First-principles data

Formula; System; Theory; Result
transition state of the gas-phase ligand exchange Ir(acac)(CO)2 + TiCl4 → IrCl(CO)2 + Ti(acac)Cl3; "singlet path, step 2 of 2; acac: acetylacetonate"; ωB97X-D3(BJ); "titanium–oxygen distance for the bond that the reaction forms 1.89 Å; Mayer bond index of the Ti-O bond that the reaction creates 1.06"
water-solvated Ti(OSiH3)2(OH)-OSiH3; before any attack on the bond shown by the dash; B3LYP-D4/C-PCM; titanium–oxygen separation along the bond to the leaving group 1.807 Å